r2SCAN predicts that P$_4$W (#15) has a volume of 16.3 Å³/atom.
r2SCAN gives Al$_4$C$_{12}$Nb$_{16}$O (#194) (non-spin-polarized) a volume of 12.7 Å³/atom.
r²SCAN+rVV10 gives AgCrP$_2$Se$_6$ (#5) a volume of 23.3 Å³/atom.
r2SCAN predicts that LaFeSi (P4/nmm) has a volume of 20.7 Å³/atom.
r²SCAN+rVV10 predicts that CdMg$_3$S$_4$ (#65) has a volume of 18.1 Å³/atom.
r2SCAN predicts that HgMg$_4$S$_5$ (#36) has a volume of 23.3 Å³/atom.
r²SCAN+rVV10 gives Ca2PbI6 (R-3m) a volume of 41.0 Å³/atom.
rev-vdW-DF2 predicts that AsBi$_2$S$_2$ (#2) has a volume of 28.1 Å³/atom.
r2SCAN predicts that Ti5Cr (Cmmm) has a volume of 17.0 Å³/atom.
r2SCAN predicts that Ni$_3$S$_3$Tl (#148) has a volume of 18.7 Å³/atom.
r²SCAN+rVV10 gives Ir$_2$Pt (#164) a volume of 14.4 Å³/atom.
r²SCAN+rVV10 gives Se$_2$Te (#5) a volume of 28.8 Å³/atom.